Within GGA-PBEsol, triclinic KNbI5Cl (P1, no. 1) is found to have a heat of formation of -1.0 eV per atom.
monoclinic Ba2Zn2Sn (C2/c, no. 15) was studied in SevenNet-0 (machine-learned potential), where its heat of formation equals -0.4 eV per atom.
Within GGA-PBEsol, orthorhombic CsRbNiF5 (Imm2, no. 44) is found to have a heat of formation of -2.2 eV per atom.
Within PET-OMat-S (machine-learned potential), orthorhombic ordered CeCuAl0.5Ga2.5 (Amm2, no. 38) is found to have a heat of formation of -0.5 eV per atom.